PtZnIn, slab model of the (110) surface, about 11 Å thick, with Al for the outermost In | HISS (remark: doubtful: the k-mesh, or the interpolation on it, may be too coarse) | work function 4.34 eV
B4PAs2Sb (space group R3m), neutral As vacancy (site 1 of 2), 32-atom cell, from the pure elements | MACE-MPA-0 (machine-learned potential) (remark: doubtful: the cell, or its vacuum, may be too small for this result) | defect formation energy 2.84 eV
ScInGa2N4 (space group C2/m), neutral Ga vacancy, 32-atom cell | r2SCAN meta-GGA (remark: doubtful: the moment doesn't fit the electron count, so bands are partly filled on this k-mesh) | net spin moment of the cell 2.841 μB | largest spin moment on one atom 0.363 μB
ZrNiGe (space group P4/nmm) | rev-vdW-DF2 | calculated band gap 0.00 eV